1. low-density non-crystalline InGaZnO4 (mass density 5.53 g/cm³), O atom (bonded to 2 In and 2 Zn; to 2 In and 1 Zn without the defect; 3.68 Å from the defect) at interstitial H (charge -1; as a hydroxyl; nearest metals Ga at 2.3 Å, Zn at 2.4 Å, Zn at 2.7 Å, Ga at 2.8 Å and In at 2.9 Å): LAK on r²SCAN geometries (remark: such values missed their lab check; a learned potential made the glass; metals trap two of the electrons, and in HSE06 such forms are almost never as stable as charge +1) NQCC C_Q for ¹⁷O 1.63 MHz